DFT results

Within MS0, the (001) surface of tetragonal Cu4ZrS4 (space group No. 121) (5.3 Å film) is found to have an electron affinity of 3.77 eV. The (001) surface of Nb2O2F3 (space group C2/c) (10.7 Å film) was studied in PBEsol, where its electron affinity equals 3.90 eV. The (11-20) surface of Mg2Zn3Se2Te3 (space group R3m) (6.4 Å film) was studied in HSE06, where its electron affinity equals 3.17 eV. The (001) surface of monoclinic CaBi2O4 (space group No. 12) (6.1 Å film) was studied in vdW-DF3-opt2, where its electron affinity equals 3.56 eV.